At the ωB97M-V//ωB97X-D3(BJ) level, the dissociation of gaseous WOF<sub>2</sub>⁺ into WOF and F⁺ (remark: not checked against measurements) shows a ΔE of dissociation at 0 K of 14.31 eV.

At the ωB97M-V//ωB97X-D3(BJ) level, the gas-phase dissociation MgMe(NH2)⁺ → MgMe⁺ + NH2 (remark: not checked against measurements) shows a ΔE of dissociation at 0 K of 1.80 eV.

According to ωB97M-V//ωB97X-D3(BJ), the dissociation of gaseous MoO(NH<sub>2</sub>)⁺ into Mo(NH<sub>2</sub>) and O⁺ (remark: not checked against measurements; a structure keeps a stray imaginary mode) has a ΔE of dissociation at 0 K of 12.67 eV.

According to ωB97M-V//ωB97X-D3(BJ), gas-phase fragmentation of the Hf(SiCl<sub>3</sub>)Cl<sub>3</sub>⁻ anion to Cl⁻ and neutral Hf(SiCl<sub>3</sub>)Cl<sub>2</sub> (remark: not checked against measurements) has a ΔE of dissociation at 0 K of 3.87 eV.